First-principles data

PBE run on Zr4SSe7, two-dimensional crystal, -1.5% biaxial strain in its plane finished: conduction band minimum below the vacuum level = 5.20 eV
SevenNet-0+D3(BJ) (machine-learned potential) run on HgMg2S2Se (space group Imm2) (remark: without LO-TO splitting) finished: highest-frequency Γ mode without LO–TO splitting = 327 1/cm